DFT results

With DFT-PBE, we obtain for TiN (using the ZrN cell parameters) (remark: without LO-TO splitting) a highest optical phonon frequency at Γ of 243 cm-1.
With DFT-PBEsol, we obtain for SnWS$_{4}$ in #74 (remark: without LO-TO splitting) a highest optical phonon frequency at Γ of 361 cm-1.